Relaxed structures from a DFT study of B on Al's site in GaAlSb2 (P-4m2)

They can include metastable forms and reference structures, such as a clean host or a free molecule. Learned potentials proposed many of the starting structures, and made any amorphous part.

A periodic cell (Al11BGa12Sb24), relaxed in r2SCAN+rVV10 with forces of up to 0.15 eV/Å left:
48
Lattice="-4.3383 -8.6766 -6.1288 4.3383 -8.6766 6.1288 -8.6766 4.3383 6.1288" pbc="T T T"
Ga -4.288 -8.632 -6.055
Al -2.193 -10.801 -3.078
B -2.18 -6.505 -3.055
Al -6.436 -6.481 -3.022
Sb -2.181 -8.442 -1.729
Sb -2.182 -4.573 -1.729
Sb -2.126 -12.992 -1.493
Sb -6.513 -8.684 -1.539
Sb -6.558 -4.309 -1.481
Ga -4.298 -8.628 -0.073
Ga -4.307 -4.384 -0.078
Ga -4.323 -13.005 -0.004
Ga 0.051 -13.042 0.081
Ga -8.738 -4.291 0.08
Sb -4.298 -10.805 1.478
Sb -0.001 -10.794 1.494
Sb -8.689 -6.515 1.52
Sb -4.348 -6.505 1.514
Sb -0.018 -6.52 1.537
Sb -4.377 -2.213 1.478
Sb -0.032 -2.216 1.473
Sb 0.23 -15.173 1.716
Sb -8.93 -2.167 1.712
Al -6.477 -10.824 3.044
Al -6.578 -2.187 3.044
Al -2.201 -2.177 3.041
Al -2.157 -10.839 3.073
Al -6.518 -6.504 3.067
Al -2.198 -6.531 3.092
Al 2.168 -6.509 3.088
Sb -6.501 -12.996 4.594
Sb -6.508 -8.673 4.608
Sb 2.203 -8.696 4.643
Sb -6.504 -4.335 4.604
Sb -2.164 -4.338 4.598
Sb -6.503 -0.018 4.586
Sb -2.203 -8.7 4.657
Ga 0.006 -8.68 6.138
Ga -8.728 -4.287 6.053
Ga -4.33 -4.337 6.134
Ga -8.727 -0.066 6.054
Ga -4.341 -0.009 6.127
Ga -4.391 -8.718 6.206
Sb -4.308 -6.504 7.66
Sb 0.072 -6.498 7.655
Sb -4.337 -2.17 7.663
Al -6.494 -6.549 9.185
Al -2.122 -6.505 9.198

A periodic cell (Al11BGa12Sb24, charge -2), relaxed in r2SCAN+rVV10:
48
Lattice="-4.3383 -8.6766 -6.1288 4.3383 -8.6766 6.1288 -8.6766 4.3383 6.1288" pbc="T T T"
Ga -4.284 -8.655 -6.053
Sb -4.15 -6.556 -4.373
Al -2.212 -10.813 -3.067
B -2.183 -6.494 -3.084
Al -6.457 -6.476 -2.995
Sb -2.285 -8.448 -1.784
Sb -2.113 -4.543 -1.827
Sb -2.087 -12.989 -1.482
Sb -6.543 -8.683 -1.517
Sb -6.521 -4.303 -1.458
Ga -0.13 -8.603 -0.117
Ga -4.202 -4.437 -0.07
Ga -4.297 -13 -0.009
Ga -4.327 -8.664 -0.031
Ga -8.738 -4.258 0.077
Sb -4.332 -10.819 1.52
Sb -0.04 -10.786 1.465
Sb -8.734 -6.517 1.507
Sb -0.027 -6.488 1.509
Sb -4.405 -2.229 1.462
Sb -0.064 -2.215 1.506
Sb -4.394 -6.55 1.556
Sb -8.94 -2.11 1.715
Al -6.508 -10.82 3.032
Al -6.592 -2.178 3.038
Al -2.237 -2.154 3.032
Al -2.162 -10.859 3.071
Al -6.565 -6.502 3.059
Al -2.196 -6.512 3.053
Al 2.136 -6.494 3.1
Sb -6.519 -12.992 4.553
Sb -6.512 -8.663 4.574
Sb -2.207 -8.683 4.59
Sb 2.175 -8.699 4.647
Sb -6.533 -4.329 4.597
Sb -2.149 -4.329 4.56
Sb -6.491 -0.005 4.555
Ga -8.711 -0.031 6.027
Ga -0.036 -8.695 6.134
Ga -4.317 -4.348 6.119
Ga -4.366 -0.021 6.148
Ga -4.378 -8.717 6.163
Ga -8.568 -8.741 6.261
Sb -4.332 -6.517 7.649
Sb 0.07 -6.514 7.637
Sb -4.375 -2.185 7.662
Al -6.524 -6.533 9.148
Al -2.126 -6.493 9.167

A periodic cell (Al11BGa12Sb24, charge -1, atomic moments summing to 0.3 μB), relaxed in r2SCAN+rVV10 with forces of up to 0.18 eV/Å left:
48
Lattice="-4.3383 -8.6766 -6.1288 4.3383 -8.6766 6.1288 -8.6766 4.3383 6.1288" pbc="T T T"
Al -2.207 -10.798 -3.081
Al -6.43 -6.479 -3.019
Sb -2.16 -8.433 -1.764
Sb -2.196 -4.567 -1.762
Sb -2.123 -12.993 -1.492
Sb -6.489 -8.682 -1.539
Sb -6.56 -4.307 -1.485
Ga -4.248 -8.621 -0.061
Ga -4.306 -4.39 -0.083
Ga -4.324 -13.004 -0.005
Ga -12.917 -4.31 0.108
Ga -8.732 -4.282 0.084
Sb -4.305 -10.815 1.48
Sb 0.003 -10.805 1.492
Sb -8.705 -6.51 1.522
Sb -4.363 -6.487 1.527
Sb -0.022 -6.504 1.54
Sb -4.387 -2.225 1.476
Sb -0.051 -2.247 1.485
Sb 0.23 -15.166 1.734
Sb -8.931 -2.168 1.717
Al -6.474 -10.835 3.033
Al -6.579 -2.195 3.041
Al -2.212 -2.172 3.039
Al -2.155 -10.849 3.059
Al -6.527 -6.494 3.063
Al -2.2 -6.519 3.081
Al 2.169 -6.517 3.091
B -10.845 -2.164 3.061
Sb -6.488 -12.997 4.578
Sb -6.502 -8.675 4.584
Sb -2.186 -8.696 4.619
Sb 2.242 -8.702 4.649
Sb -6.496 -4.336 4.606
Sb -2.164 -4.333 4.592
Sb -6.499 -0.013 4.56
Ga -8.735 -0.068 6.024
Ga 0.027 -8.691 6.127
Ga -8.717 -4.28 6.061
Ga -4.32 -4.337 6.142
Ga -4.33 -0.004 6.117
Ga -8.61 -8.716 6.208
Ga -4.367 -8.724 6.19
Sb 0.082 -6.501 7.645
Sb -4.305 -6.505 7.655
Sb -4.341 -2.165 7.66
Al -6.481 -6.535 9.177
Al -2.111 -6.495 9.18

A periodic cell (Al23BGa24Sb48), relaxed in r2SCAN+rVV10:
96
Lattice="8.6766 0 -12.2576 4.3383 13.0149 -6.1288 8.6766 4.3383 12.2576" pbc="T T T"
Sb 15.178 13.26 -13.954
Sb 10.844 8.683 -13.786
Sb 10.837 13.02 -13.781
Ga 13.023 8.693 -12.271
Ga 13.047 13.07 -12.318
Ga 8.723 0.043 -12.188
Ga 8.722 4.293 -12.197
Sb 13.023 10.886 -10.771
Sb 8.671 6.506 -10.739
Sb 13.021 6.523 -10.741
Sb 8.674 10.842 -10.731
Sb 17.363 15.192 -10.723
Sb 8.91 2.17 -10.56
Al 6.589 2.172 -9.185
B 10.84 2.172 -9.195
Al 10.847 6.426 -9.21
Al 10.847 10.846 -9.193
Al 15.176 10.853 -9.209
Sb 10.837 4.103 -7.827
Sb 6.497 4.338 -7.651
Sb 10.847 8.627 -7.676
Sb 6.501 8.676 -7.656
Sb 15.181 8.679 -7.667
Sb 6.501 13.017 -7.652
Sb 15.169 13.014 -7.65
Sb 10.804 13.019 -7.611
Ga 8.708 4.285 -6.19
Ga 12.97 4.283 -6.201
Ga 8.679 8.665 -6.138
Ga 13.011 8.663 -6.138
Ga 13.002 13.004 -6.119
Ga 17.341 13.013 -6.128
Ga 8.62 13.051 -6.063
Sb 12.988 6.464 -4.655
Sb 4.325 2.171 -4.609
Sb 8.667 2.17 -4.595
Sb 4.335 6.506 -4.603
Sb 8.687 6.467 -4.643
Sb 4.324 10.842 -4.605
Sb 8.673 10.834 -4.609
Sb 13.024 10.824 -4.595
Sb 17.351 10.84 -4.608
Sb 12.944 15.181 -4.604
Sb 17.321 15.183 -4.604
Al 10.845 2.169 -3.063
Al 6.51 6.504 -3.067
Al 10.841 6.495 -3.081
Al 15.161 6.487 -3.086
Al 10.845 10.842 -3.065
Al 19.518 10.85 -3.063
Al 6.5 10.931 -3.076
Al 15.136 15.179 -3.07
Al 19.501 15.191 -3.068
Al 6.491 2.169 -3.05
Al 15.198 10.815 -3.04
Sb 6.515 8.724 -1.551
Sb 2.166 4.34 -1.522
Sb 6.468 4.331 -1.485
Sb 10.844 4.338 -1.519
Sb 15.218 4.365 -1.478
Sb 15.217 8.632 -1.496
Sb 10.855 8.665 -1.535
Sb 10.843 13.015 -1.526
Sb 15.18 13.008 -1.528
Ga 8.633 13.076 -0.064
Ga 8.668 4.336 0
Ga 13.018 4.34 0.004
Ga 8.68 8.683 -0.016
Ga 13.026 8.669 -0.007
Ga 13.013 13.012 0
Ga 17.352 13.015 -0.004
Ga 17.346 17.35 0.003
Ga 4.286 4.306 0.066
Sb 8.699 6.515 1.515
Sb 13.076 6.509 1.527
Sb 13.009 10.841 1.516
Sb 8.643 10.884 1.467
Sb 13.011 15.185 1.522
Sb 4.094 2.17 1.693
Al 10.817 10.869 3.027
Al 6.414 2.168 3.069
Al 6.52 6.507 3.055
Al 10.881 6.511 3.055
Al 15.179 10.843 3.062
Al 10.86 15.208 3.091
Al 15.179 15.185 3.065
Sb 6.507 4.338 4.599
Sb 10.843 4.338 4.598
Sb 10.836 8.693 4.58
Sb 10.837 13.017 4.603
Ga 8.676 4.338 6.124
Ga 8.674 8.676 6.116
Ga 12.999 8.681 6.122
Ga 13.009 13.01 6.126
Sb 8.667 6.507 7.644
Al 10.834 6.51 9.193

A periodic cell (Al11BGa12Sb24), relaxed in HSE06:
48
Lattice="-4.3383 -8.6766 -6.1288 4.3383 -8.6766 6.1288 -8.6766 4.3383 6.1288" pbc="T T T"
Ga -4.287 -8.634 -6.051
Al -2.191 -10.8 -3.078
B -2.182 -6.505 -3.056
Al -6.434 -6.481 -3.022
Sb -2.178 -8.441 -1.734
Sb -2.183 -4.573 -1.735
Sb -2.127 -12.992 -1.499
Sb -6.514 -8.684 -1.545
Sb -6.555 -4.309 -1.485
Ga -4.299 -8.625 -0.075
Ga -0.05 -8.628 -0.072
Ga -4.306 -4.387 -0.075
Ga -4.323 -13.007 0
Ga 0.051 -13.04 0.08
Ga -8.739 -4.288 0.078
Sb -4.299 -10.803 1.48
Sb -0.002 -10.797 1.502
Sb -8.69 -6.513 1.522
Sb -4.349 -6.508 1.521
Sb -0.019 -6.518 1.539
Sb -4.378 -2.211 1.48
Sb -0.032 -2.219 1.481
Sb 0.229 -15.171 1.718
Sb -8.931 -2.169 1.719
Al -6.476 -10.823 3.043
Al -6.576 -2.187 3.043
Al -2.203 -2.177 3.04
Al -2.159 -10.839 3.072
Al -6.52 -6.504 3.066
Al -2.196 -6.53 3.092
Al 2.166 -6.509 3.087
Sb -6.503 -12.996 4.588
Sb -6.505 -8.673 4.603
Sb 2.206 -8.696 4.639
Sb -6.505 -4.335 4.598
Sb -2.161 -4.337 4.593
Sb -6.5 -0.017 4.581
Sb -2.204 -8.7 4.652
Ga 0.005 -8.678 6.137
Ga -4.331 -4.335 6.132
Ga -8.728 -0.064 6.052
Ga -4.341 -0.012 6.13
Ga -4.391 -8.72 6.21
Sb -4.308 -6.502 7.662
Sb 0.071 -6.5 7.662
Sb -4.338 -2.173 7.67
Al -6.493 -6.548 9.185
Al -2.124 -6.505 9.197

A periodic cell (Al11BGa12Sb24, charge -2), relaxed in HSE06:
48
Lattice="-4.3383 -8.6766 -6.1288 4.3383 -8.6766 6.1288 -8.6766 4.3383 6.1288" pbc="T T T"
Ga -4.283 -8.657 -6.049
Sb -4.15 -6.554 -4.371
Al -2.21 -10.812 -3.068
B -2.185 -6.494 -3.085
Al -6.455 -6.476 -2.995
Sb -2.282 -8.448 -1.789
Sb -2.114 -4.543 -1.833
Sb -2.088 -12.988 -1.488
Sb -6.545 -8.683 -1.523
Sb -6.518 -4.303 -1.462
Ga -0.129 -8.606 -0.114
Ga -4.201 -4.44 -0.067
Ga -4.296 -13.002 -0.005
Ga -4.327 -8.661 -0.033
Ga -8.739 -4.255 0.075
Sb -4.333 -10.817 1.522
Sb -0.041 -10.788 1.473
Sb -8.734 -6.515 1.509
Sb -0.028 -6.486 1.511
Sb -4.406 -2.227 1.464
Sb -0.065 -2.217 1.513
Sb -4.395 -6.552 1.564
Sb -8.941 -2.112 1.723
Al -6.506 -10.819 3.031
Al -6.591 -2.177 3.037
Al -2.239 -2.154 3.031
Al -2.164 -10.859 3.07
Al -6.567 -6.502 3.058
Al -2.194 -6.511 3.052
Al 2.135 -6.494 3.099
Sb -6.521 -12.992 4.547
Sb -6.509 -8.662 4.569
Sb -2.208 -8.682 4.585
Sb 2.178 -8.699 4.643
Sb -6.534 -4.329 4.591
Sb -2.146 -4.329 4.555
Sb -6.488 -0.004 4.55
Ga -8.712 -0.029 6.026
Ga -0.037 -8.692 6.132
Ga -4.318 -4.346 6.117
Ga -4.377 -8.72 6.167
Ga -4.366 -0.023 6.152
Ga -8.569 -8.739 6.259
Sb 0.07 -6.516 7.644
Sb -4.332 -6.515 7.651
Sb -4.375 -2.188 7.669
Al -6.523 -6.533 9.147
Al -2.128 -6.493 9.166

A periodic cell (Al11BGa12Sb24, charge -1, net moment 1 μB), relaxed in HSE06:
48
Lattice="-4.3383 -8.6766 -6.1288 4.3383 -8.6766 6.1288 -8.6766 4.3383 6.1288" pbc="T T T"
Al -2.199 -10.798 -3.085
Al -6.43 -6.483 -3.026
Sb -2.169 -8.436 -1.761
Sb -2.19 -4.566 -1.754
Sb -2.124 -12.99 -1.496
Sb -6.498 -8.682 -1.546
Sb -6.549 -4.31 -1.494
Ga -4.265 -8.625 -0.061
Ga -4.304 -4.391 -0.07
Ga -4.322 -13.004 0
Ga -12.929 -4.311 0.094
Ga -8.729 -4.283 0.076
Sb -4.305 -10.814 1.49
Sb -0.001 -10.804 1.497
Sb -8.701 -6.51 1.523
Sb -4.361 -6.497 1.534
Sb -0.014 -6.508 1.544
Sb -4.385 -2.216 1.486
Sb -0.048 -2.234 1.493
Sb 0.232 -15.173 1.731
Sb -8.93 -2.166 1.716
Al -6.475 -10.831 3.034
Al -6.58 -2.19 3.043
Al -2.208 -2.174 3.042
Al -2.155 -10.847 3.061
Al -6.526 -6.498 3.061
Al -2.194 -6.518 3.077
Al 2.176 -6.513 3.089
B -10.845 -2.163 3.062
Sb -6.489 -12.996 4.57
Sb -6.5 -8.672 4.581
Sb -2.186 -8.692 4.615
Sb 2.227 -8.706 4.636
Sb -6.497 -4.336 4.597
Sb -2.162 -4.336 4.589
Sb -6.497 -0.014 4.563
Ga -8.728 -0.064 6.036
Ga 0.02 -8.689 6.127
Ga -8.719 -4.282 6.06
Ga -4.323 -4.338 6.138
Ga -4.331 -0.005 6.123
Ga -8.608 -8.713 6.207
Ga -4.367 -8.719 6.189
Sb -4.304 -6.502 7.659
Sb 0.076 -6.505 7.65
Sb -4.338 -2.169 7.66
Al -6.482 -6.543 9.171
Al -2.113 -6.499 9.185

A periodic cell (Al11BGa12Sb24), relaxed in DD-RSH-CAM with forces of up to 0.10 eV/Å left:
48
Lattice="-4.3383 -8.6766 -6.1288 4.3383 -8.6766 6.1288 -8.6766 4.3383 6.1288" pbc="T T T"
Ga -4.287 -8.634 -6.051
Al -2.191 -10.801 -3.078
B -2.182 -6.505 -3.056
Al -6.434 -6.481 -3.022
Sb -2.179 -8.441 -1.742
Sb -2.183 -4.573 -1.743
Sb -6.514 -8.684 -1.553
Sb -2.127 -12.992 -1.507
Sb -6.555 -4.309 -1.494
Ga -4.298 -8.625 -0.075
Ga -0.05 -8.628 -0.072
Ga -4.306 -4.386 -0.075
Ga -4.323 -13.007 0
Ga 0.051 -13.04 0.08
Ga -8.738 -4.289 0.078
Sb -4.299 -10.803 1.489
Sb -0.002 -10.797 1.51
Sb -8.69 -6.513 1.531
Sb -4.349 -6.507 1.53
Sb -0.019 -6.518 1.548
Sb -4.378 -2.211 1.489
Sb -0.032 -2.219 1.49
Sb 0.229 -15.171 1.727
Sb -8.931 -2.169 1.728
Al -6.476 -10.823 3.043
Al -6.577 -2.187 3.043
Al -2.203 -2.177 3.04
Al -2.159 -10.839 3.072
Al -6.52 -6.504 3.066
Al -2.197 -6.53 3.091
Al 2.166 -6.509 3.087
Sb -6.502 -12.996 4.579
Sb -6.505 -8.673 4.594
Sb -2.204 -8.7 4.643
Sb 2.206 -8.695 4.63
Sb -6.505 -4.335 4.589
Sb -2.161 -4.337 4.585
Sb -6.5 -0.017 4.573
Ga 0.005 -8.678 6.137
Ga -4.33 -4.335 6.132
Ga -8.728 -0.064 6.052
Ga -4.341 -0.012 6.13
Ga -4.391 -8.72 6.21
Sb -4.308 -6.502 7.671
Sb 0.071 -6.5 7.671
Sb -4.338 -2.173 7.679
Al -6.493 -6.548 9.185
Al -2.124 -6.505 9.197

A periodic cell (Al11BGa12Sb24, charge -2), relaxed in DD-RSH-CAM:
48
Lattice="-4.3383 -8.6766 -6.1288 4.3383 -8.6766 6.1288 -8.6766 4.3383 6.1288" pbc="T T T"
Ga -4.297 -8.654 -6.051
Sb -4.142 -6.557 -4.364
Al -2.212 -10.813 -3.056
B -2.18 -6.491 -3.082
Al -6.454 -6.476 -3.003
Sb -2.291 -8.443 -1.794
Sb -2.107 -4.545 -1.827
Sb -2.075 -12.993 -1.489
Sb -6.539 -8.682 -1.534
Sb -6.518 -4.307 -1.467
Ga -0.137 -8.604 -0.124
Ga -4.201 -4.434 -0.073
Ga -4.291 -12.995 -0.009
Ga -4.325 -8.67 -0.035
Ga -8.738 -4.258 0.073
Sb -4.331 -10.819 1.536
Sb -0.038 -10.782 1.468
Sb -8.735 -6.512 1.524
Sb -0.025 -6.495 1.519
Sb -4.408 -2.229 1.472
Sb -0.059 -2.212 1.519
Sb -4.393 -6.551 1.558
Sb -8.946 -2.107 1.72
Al -6.511 -10.824 3.032
Al -6.598 -2.178 3.036
Al -2.234 -2.157 3.03
Al -2.157 -10.861 3.071
Al -6.562 -6.5 3.059
Al -2.196 -6.51 3.052
Al 2.138 -6.492 3.101
Sb -6.493 -0.005 4.544
Sb -6.528 -12.996 4.551
Sb -6.513 -8.664 4.561
Sb -2.213 -8.683 4.577
Sb 2.172 -8.701 4.628
Sb -6.534 -4.328 4.592
Sb -2.148 -4.329 4.557
Ga -8.709 -0.031 6.034
Ga -0.036 -8.694 6.127
Ga -4.318 -4.351 6.125
Ga -4.363 -0.008 6.144
Ga -4.382 -8.716 6.163
Ga -8.565 -8.743 6.264
Sb 0.07 -6.512 7.641
Sb -4.335 -6.523 7.667
Sb -4.376 -2.176 7.667
Al -6.531 -6.543 9.15
Al -2.124 -6.494 9.167

A periodic cell (Al11BGa12Sb24, charge -1, net moment 1 μB), relaxed in DD-RSH-CAM:
48
Lattice="-4.3383 -8.6766 -6.1288 4.3383 -8.6766 6.1288 -8.6766 4.3383 6.1288" pbc="T T T"
Al -2.202 -10.796 -3.084
B -2.17 -6.502 -3.066
Al -6.426 -6.483 -3.026
Sb -2.166 -8.435 -1.764
Sb -2.191 -4.567 -1.759
Sb -6.497 -8.683 -1.55
Sb -2.125 -12.988 -1.504
Sb -6.548 -4.31 -1.499
Ga -4.263 -8.625 -0.062
Ga -4.301 -4.389 -0.069
Ga -4.322 -13.005 0
Ga -12.927 -4.31 0.095
Ga -8.727 -4.282 0.076
Sb -4.304 -10.812 1.494
Sb 0.001 -10.804 1.502
Sb -8.703 -6.51 1.528
Sb -4.362 -6.497 1.54
Sb -4.39 -2.215 1.492
Sb -0.049 -2.236 1.497
Sb -0.014 -6.506 1.551
Sb 0.234 -15.174 1.734
Sb -8.934 -2.166 1.72
Al -6.475 -10.83 3.032
Al -6.584 -2.19 3.042
Al -2.211 -2.172 3.04
Al -2.153 -10.847 3.061
Al -6.528 -6.498 3.061
Al -2.195 -6.519 3.077
Al 2.174 -6.513 3.091
Sb -6.488 -12.996 4.563
Sb -6.5 -8.673 4.576
Sb -2.187 -8.693 4.611
Sb 2.231 -8.707 4.631
Sb -6.496 -4.336 4.592
Sb -2.161 -4.335 4.581
Sb -6.497 -0.014 4.557
Ga -8.73 -0.064 6.034
Ga 0.021 -8.688 6.127
Ga -8.718 -4.282 6.061
Ga -4.321 -4.338 6.138
Ga -4.332 -0.006 6.124
Ga -8.61 -8.714 6.206
Ga -4.367 -8.721 6.19
Sb -4.303 -6.503 7.665
Sb 0.079 -6.505 7.657
Sb -4.34 -2.169 7.667
Al -6.482 -6.544 9.173
Al -2.112 -6.499 9.184
